Calculated properties

harmonic transition-state theory on RPBE//rev-vdW-DF2 gives the reaction Ru(C2H5)Cp(CO)2* → Ru(C2H4)Cp(CO)2* + H* on Ru(0001) precovered with 1.3 (Cp) per nm² (lateral cell area: 1.59 nm²) (remark: may be too fast, as any rise to the separated fragments isn't counted) a log10 of the forward rate constant in s⁻¹ (200 °C) of 2.6, a log10 of the forward rate constant in s⁻¹ (300 °C) of 4.3, a log10 of the forward rate constant in s⁻¹ (400 °C) of 5.6 and a log10 of the reaction probability per collision from the gas (300 °C, if the layer doesn't block it) of -13.0.

harmonic transition-state theory on rev-vdW-DF2 gives the reaction C2H5* → CH3* + CH2* on Mo/N-terminated β-Mo2N(001) (remark: this method missed its lab check on barriers) a log10 of the forward rate constant in s⁻¹ (200 °C) of 2.6, a log10 of the forward rate constant in s⁻¹ (300 °C) of 4.5, a log10 of the forward rate constant in s⁻¹ (400 °C) of 5.8 and a log10 of the backward rate constant in s⁻¹ (300 °C, per site at unit coverages) of 1.6.

harmonic transition-state theory on r2SCAN+rVV10//rev-vdW-DF2 predicts that Al(C2H5)* → Al* + C2H5* on the Al/Ni-terminated NiAl(110) surface (remark: the same calculation in rev-vdW-DF2 missed its lab check on barriers) has a log10 of the forward rate constant in s⁻¹ (200 °C) of -4.6, a log10 of the forward rate constant in s⁻¹ (300 °C) of -1.7, a log10 of the forward rate constant in s⁻¹ (400 °C) of 0.4 and a log10 of the backward rate constant in s⁻¹ (300 °C, per site at unit coverages) of 11.3.

harmonic transition-state theory on optB88-vdW//rev-vdW-DF2 predicts that the reaction CHC* + O* → C2* + OH* on Rh(211) (remark: the same calculation in rev-vdW-DF2 missed its lab check on barriers) has a log10 of the forward rate constant in s⁻¹ (200 °C, per site at unit coverages) of -7.6, a log10 of the forward rate constant in s⁻¹ (300 °C, per site at unit coverages) of -4.0, a log10 of the forward rate constant in s⁻¹ (400 °C, per site at unit coverages) of -1.4 and a log10 of the backward rate constant in s⁻¹ (300 °C, per site at unit coverages) of -1.6.

harmonic transition-state theory on RPBE//rev-vdW-DF2 predicts that the elementary step SiHF2* + * → SiHF* + F* on Mo(111) has a log10 of the forward rate constant in s⁻¹ (200 °C) of 10.0, a log10 of the forward rate constant in s⁻¹ (300 °C) of 10.6, a log10 of the forward rate constant in s⁻¹ (400 °C) of 11.0 and a log10 of the backward rate constant in s⁻¹ (300 °C, per site at unit coverages) of 7.5.

harmonic transition-state theory on rev-vdW-DF2 gives the dissociation of adsorbed SiHN(C(CH3)(NCH(CH3)2))(CH(CH3)2) into adsorbed iPr-amd and adsorbed SiH on Co/Si-terminated CoSi(100) (iPr-amd: N,N'-diisopropylacetamidinate) (remark: this method missed its lab check on barriers) a log10 of the forward rate constant in s⁻¹ (200 °C) of 11.4, a log10 of the forward rate constant in s⁻¹ (300 °C) of 11.7, a log10 of the forward rate constant in s⁻¹ (400 °C) of 11.8 and a log10 of the backward rate constant in s⁻¹ (300 °C, per site at unit coverages) of 8.6.

harmonic transition-state theory on RPBE//rev-vdW-DF2 gives dissociation of adsorbed AlI2 into AlI* and I* on Al-terminated Al3Ta(110) a log10 of the forward rate constant in s⁻¹ (200 °C) of 8.4, a log10 of the forward rate constant in s⁻¹ (300 °C) of 9.1 and a log10 of the forward rate constant in s⁻¹ (400 °C) of 9.5.

harmonic transition-state theory on optB88-vdW//rev-vdW-DF2 predicts that the dissociation of adsorbed SiI3N(C(CH3)(NCH(CH3)2))(CH(CH3)2) into adsorbed iPr-amd and adsorbed SiI3 on Ni/Si-terminated NiSi(111) (iPr-amd: N,N'-diisopropylacetamidinate) (remark: the same calculation in rev-vdW-DF2 missed its lab check on barriers; a lower, chelated state may have been missed; only an estimate, as no saddle converged) has a log10 of the forward rate constant in s⁻¹ (200 °C) of 13.0, a log10 of the forward rate constant in s⁻¹ (300 °C) of 13.1 and a log10 of the forward rate constant in s⁻¹ (400 °C) of 13.1.

harmonic transition-state theory on RPBE//rev-vdW-DF2 gives the reaction W((CH3)3CN)2(N(CH3)2)* → W((CH3)3CN)(N(CH3)2)* + (CH3)3CN* on W(110) a log10 of the forward rate constant in s⁻¹ (200 °C) of -3.7, a log10 of the forward rate constant in s⁻¹ (300 °C) of -0.9, a log10 of the forward rate constant in s⁻¹ (400 °C) of 1.1 and a log10 of the backward rate constant in s⁻¹ (300 °C, per site at unit coverages) of -12.7.

harmonic transition-state theory on optB88-vdW//rev-vdW-DF2 gives dissociation of adsorbed BBB into B2* and B* on Si-terminated CoSi2(111) (remark: the same calculation in rev-vdW-DF2 missed its lab check on barriers; a pose that displaces a surface atom is lower; the saddle has no imaginary mode on a rigid slab; the surface itself rearranges; a lower path, on which other bonds change too, may exist) a log10 of the forward rate constant in s⁻¹ (200 °C) of 3.9, a log10 of the forward rate constant in s⁻¹ (300 °C) of 5.4 and a log10 of the forward rate constant in s⁻¹ (400 °C) of 6.4.

harmonic transition-state theory on r2SCAN+rVV10//rev-vdW-DF2 gives the reaction SiHF2* → SiF2* + H* on Si-terminated PtSi(011) (axes b < a < c) (remark: the same calculation in rev-vdW-DF2 missed its lab check on barriers) a log10 of the forward rate constant in s⁻¹ (200 °C) of 7.3, a log10 of the forward rate constant in s⁻¹ (300 °C) of 8.1, a log10 of the forward rate constant in s⁻¹ (400 °C) of 8.7 and a log10 of the backward rate constant in s⁻¹ (300 °C, per site at unit coverages) of 5.2.

harmonic transition-state theory on rev-vdW-DF2 gives the elementary step CH2CHCH* + * → CHCHCH* + H* on Cu(111) (remark: this method missed its lab check on barriers) a log10 of the forward rate constant in s⁻¹ (200 °C) of 3.4, a log10 of the forward rate constant in s⁻¹ (300 °C) of 5.1, a log10 of the forward rate constant in s⁻¹ (400 °C) of 6.3 and a log10 of the backward rate constant in s⁻¹ (300 °C, per site at unit coverages) of 8.2.